According to r2SCAN, ordered CaMg0.8Zn0.2 (No. 123) has an ω_p of 5.35 eV, a r.m.s. Fermi speed of 6.67 ×10⁵ m/s, a λ × ρ_0 of 12.3 ×10⁻¹⁶ Ω m², a plasma frequency along the direction where it is lowest of 5.28 eV, a maximum plasma frequency of 5.48 eV and a ρλ product along the best axis of 12.1 ×10⁻¹⁶ Ω m².
At the r2SCAN level, V5Mo2Al (I4/mmm) shows an ω_p of 4.62 eV, a r.m.s. Fermi speed of 4.14 ×10⁵ m/s, a λ × ρ_0 of 10.5 ×10⁻¹⁶ Ω m², a plasma frequency along the direction where it is lowest of 4.54 eV, a maximum plasma frequency of 4.79 eV and a ρλ product along the best axis of 10.5 ×10⁻¹⁶ Ω m².
At the r2SCAN+U level, VSbO2 (No. 12) shows an ω_p of 6.30 eV, a r.m.s. Fermi speed of 8.53 ×10⁵ m/s, a λ × ρ_0 of 14.1 ×10⁻¹⁶ Ω m², a plasma frequency along the direction where it is lowest of 1.33 eV, a maximum plasma frequency of 7.69 eV and a ρλ product along the best axis of 9.68 ×10⁻¹⁶ Ω m².
At the r2SCAN level, La2MgPd4As3 (P-4m2) shows an ω_p of 2.95 eV, a r.m.s. Fermi speed of 3.80 ×10⁵ m/s, a λ × ρ_0 of 23.1 ×10⁻¹⁶ Ω m², a plasma frequency along the direction where it is lowest of 2.48 eV, a maximum plasma frequency of 3.16 eV and a ρλ product along the best axis of 20.0 ×10⁻¹⁶ Ω m².
According to r2SCAN, Y7Rh2Te2 (Imm2) has an ω_p of 1.28 eV, a r.m.s. Fermi speed of 1.66 ×10⁵ m/s, a λ × ρ_0 of 54.8 ×10⁻¹⁶ Ω m², a plasma frequency along the direction where it is lowest of 0.82 eV, a maximum plasma frequency of 1.84 eV and a ρλ product along the best axis of 29.7 ×10⁻¹⁶ Ω m².
According to r2SCAN, Ni2TaAl (No. 194) has an ω_p of 2.54 eV, a r.m.s. Fermi speed of 2.70 ×10⁵ m/s, a λ × ρ_0 of 23.7 ×10⁻¹⁶ Ω m², a plasma frequency along the direction where it is lowest of 2.20 eV, a maximum plasma frequency of 2.70 eV and a ρλ product along the best axis of 21.9 ×10⁻¹⁶ Ω m².
At the r2SCAN level, YPt5Ge (No. 123) shows an ω_p of 4.39 eV, a r.m.s. Fermi speed of 7.51 ×10⁵ m/s, a λ × ρ_0 of 20.2 ×10⁻¹⁶ Ω m², a plasma frequency along the direction where it is lowest of 3.54 eV, a maximum plasma frequency of 4.75 eV and a ρλ product along the best axis of 16.9 ×10⁻¹⁶ Ω m².
According to r2SCAN, Zr2RhGa2 (C2/m) has an ω_p of 3.08 eV, a r.m.s. Fermi speed of 3.38 ×10⁵ m/s, a λ × ρ_0 of 19.2 ×10⁻¹⁶ Ω m², a plasma frequency along the direction where it is lowest of 2.06 eV, a maximum plasma frequency of 3.59 eV and a ρλ product along the best axis of 14.8 ×10⁻¹⁶ Ω m².
At the r2SCAN level, Ti3Nb2Co2 (No. 12) shows an ω_p of 2.96 eV, a r.m.s. Fermi speed of 2.96 ×10⁵ m/s, a λ × ρ_0 of 17.7 ×10⁻¹⁶ Ω m², a plasma frequency along the direction where it is lowest of 2.12 eV, a maximum plasma frequency of 3.45 eV and a ρλ product along the best axis of 13.9 ×10⁻¹⁶ Ω m².
At the r2SCAN+rVV10 level, Ba5AuP (P21/m) shows an ω_p of 0.80 eV, a r.m.s. Fermi speed of 1.84 ×10⁵ m/s, a λ × ρ_0 of 159 ×10⁻¹⁶ Ω m², a plasma frequency along the direction where it is lowest of 0.65 eV, a maximum plasma frequency of 0.93 eV and a ρλ product along the best axis of 115 ×10⁻¹⁶ Ω m².
According to r2SCAN, LaCu2AlSi (P4/nmm) has an ω_p of 4.88 eV, a r.m.s. Fermi speed of 6.11 ×10⁵ m/s, a λ × ρ_0 of 14.2 ×10⁻¹⁶ Ω m², a plasma frequency along the direction where it is lowest of 4.47 eV, a maximum plasma frequency of 5.08 eV and a ρλ product along the best axis of 13.1 ×10⁻¹⁶ Ω m².
According to r2SCAN, Sc3Cu3Zn8 (No. 71) has an ω_p of 4.15 eV, a r.m.s. Fermi speed of 4.15 ×10⁵ m/s, a λ × ρ_0 of 13.1 ×10⁻¹⁶ Ω m², a plasma frequency along the direction where it is lowest of 3.87 eV, a maximum plasma frequency of 4.63 eV and a ρλ product along the best axis of 11.4 ×10⁻¹⁶ Ω m².
According to r2SCAN, Y4RuIn2 (C2/m) has an ω_p of 2.76 eV, a r.m.s. Fermi speed of 3.17 ×10⁵ m/s, a λ × ρ_0 of 21.9 ×10⁻¹⁶ Ω m², a plasma frequency along the direction where it is lowest of 2.52 eV, a maximum plasma frequency of 3.04 eV and a ρλ product along the best axis of 18.9 ×10⁻¹⁶ Ω m².
At the r2SCAN level, Sc3FeAu2 (No. 123) shows an ω_p of 4.59 eV, a r.m.s. Fermi speed of 4.41 ×10⁵ m/s, a λ × ρ_0 of 11.9 ×10⁻¹⁶ Ω m², a plasma frequency along the direction where it is lowest of 1.61 eV, a maximum plasma frequency of 5.50 eV and a ρλ product along the best axis of 8.55 ×10⁻¹⁶ Ω m².
According to r2SCAN, DyBe13 (No. 226) has an ω_p of 4.22 eV, a r.m.s. Fermi speed of 6.05 ×10⁵ m/s and a λ × ρ_0 of 17.7 ×10⁻¹⁶ Ω m².
According to r2SCAN, ScMo13P9 (No. 187) has an ω_p of 2.40 eV, a r.m.s. Fermi speed of 2.71 ×10⁵ m/s, a λ × ρ_0 of 25.2 ×10⁻¹⁶ Ω m², a plasma frequency along the direction where it is lowest of 1.97 eV, a maximum plasma frequency of 3.09 eV and a ρλ product along the best axis of 15.8 ×10⁻¹⁶ Ω m².
According to r2SCAN+rVV10, SrTa3Se6 (No. 193) has an ω_p of 2.07 eV, a r.m.s. Fermi speed of 3.30 ×10⁵ m/s, a λ × ρ_0 of 38.0 ×10⁻¹⁶ Ω m², a plasma frequency along the direction where it is lowest of 1.30 eV, a maximum plasma frequency of 2.37 eV and a ρλ product along the best axis of 29.3 ×10⁻¹⁶ Ω m².
At the r2SCAN+rVV10 level, Rb5GaAs2 (No. 166) shows an ω_p of 2.20 eV, a r.m.s. Fermi speed of 5.54 ×10⁵ m/s, a λ × ρ_0 of 59.1 ×10⁻¹⁶ Ω m², a plasma frequency along the direction where it is lowest of 2.17 eV, a maximum plasma frequency of 2.25 eV and a ρλ product along the best axis of 57.3 ×10⁻¹⁶ Ω m².
According to r2SCAN, Na6AgF12 (R-3) has an ω_p of 0.24 eV, a r.m.s. Fermi speed of 0.58 ×10⁵ m/s, a λ × ρ_0 of 549 ×10⁻¹⁶ Ω m², a plasma frequency along the direction where it is lowest of 0.23 eV, a maximum plasma frequency of 0.24 eV and a ρλ product along the best axis of 534 ×10⁻¹⁶ Ω m².
According to r2SCAN, SrMg6Ag4 (No. 187) has an ω_p of 5.31 eV, a r.m.s. Fermi speed of 7.00 ×10⁵ m/s, a λ × ρ_0 of 13.0 ×10⁻¹⁶ Ω m², a plasma frequency along the direction where it is lowest of 4.58 eV, a maximum plasma frequency of 6.53 eV and a ρλ product along the best axis of 9.65 ×10⁻¹⁶ Ω m².
At the r2SCAN level, FeCoP2 (No. 11) shows an ω_p of 3.17 eV, a r.m.s. Fermi speed of 4.35 ×10⁵ m/s, a λ × ρ_0 of 21.8 ×10⁻¹⁶ Ω m², a plasma frequency along the direction where it is lowest of 2.47 eV, a maximum plasma frequency of 3.99 eV and a ρλ product along the best axis of 12.4 ×10⁻¹⁶ Ω m².
According to r2SCAN, SrNiCu3 (No. 63) has an ω_p of 3.51 eV, a r.m.s. Fermi speed of 4.22 ×10⁵ m/s, a λ × ρ_0 of 18.0 ×10⁻¹⁶ Ω m², a plasma frequency along the direction where it is lowest of 3.24 eV, a maximum plasma frequency of 3.99 eV and a ρλ product along the best axis of 13.9 ×10⁻¹⁶ Ω m².
At the r2SCAN level, YZrFe2Ge2C (No. 8) shows an ω_p of 2.24 eV, a r.m.s. Fermi speed of 3.01 ×10⁵ m/s, a λ × ρ_0 of 31.3 ×10⁻¹⁶ Ω m², a plasma frequency along the direction where it is lowest of 2.02 eV, a maximum plasma frequency of 2.38 eV and a ρλ product along the best axis of 29.5 ×10⁻¹⁶ Ω m².
According to r2SCAN, AgSn4 (No. 125) has an ω_p of 6.56 eV, a r.m.s. Fermi speed of 9.51 ×10⁵ m/s, a λ × ρ_0 of 11.8 ×10⁻¹⁶ Ω m², a plasma frequency along the direction where it is lowest of 6.50 eV, a maximum plasma frequency of 6.58 eV and a ρλ product along the best axis of 11.5 ×10⁻¹⁶ Ω m².